Computed values

Na2LiSbSe3 [P212121]; r2SCAN+rVV10; magnetic moment: 0.0 μB/atom
ZrBrCl₂ [Cmcm]; r2SCAN+D4; magnetic moment: 0.0 μB/atom
Bi₈Pt₅I₃ [C2/m]; r2SCAN+rVV10; magnetic moment: 0.0 μB/atom
Ti2B2S [P63/mmc]; r2SCAN+rVV10; magnetic moment: 0.0 μB/atom